Computed values

Task: estimate the r²SCAN+rVV10 result for NbI4 (space group P2_1/c).
Answer: enthalpy of formation -0.55 eV/atom
Measurements on NbI4 (Cmc21) find a formation enthalpy of -260 kJ/mol.

Q: What does DFT (r2SCAN) give for CeZn3Al6 (space group P-6m2)?
A: The enthalpy of formation is -0.16 eV/atom.

Task: estimate the optB86b-vdW result for KOH·4H2O (space group Cm).
Answer: enthalpy of formation -1.11 eV/atom

Task: estimate the DFT (r2SCAN) result for Nb2Re (space group I4/mmm).
Answer: enthalpy of formation -0.29 eV/atom

Task: estimate the DFT (r2SCAN) result for Pd5CuBi4 (space group Pmm2) (NSP calculation).
Answer: enthalpy of formation -0.18 eV/atom

Q: What does r²SCAN+rVV10 give for RbIrCl6 (space group R-3m)?
A: The enthalpy of formation is -1.05 eV/atom.

Q: What does DFT (r2SCAN) give for La2TcO5 (space group C2/c)?
A: The enthalpy of formation is -2.94 eV/atom.

Q: What does DFT (r2SCAN) give for Co3InGe2 (space group P6/mmm)?
A: The enthalpy of formation is -0.05 eV/atom.

Q: What does r²SCAN+rVV10 give for Li2SnSe3 (space group R-3)?
A: The enthalpy of formation is -0.93 eV/atom.

Q: What does r²SCAN+D4 give for Sb2Po3 (space group R-3m)?
A: The enthalpy of formation is -0.04 eV/atom.

Task: estimate the DFT (r2SCAN) result for NiPdAl3 (space group P3m1).
Answer: enthalpy of formation -0.70 eV/atom

Q: What does DFT (r2SCAN) give for NaMoF4 (space group P2_1/c)?
A: The enthalpy of formation is -2.75 eV/atom.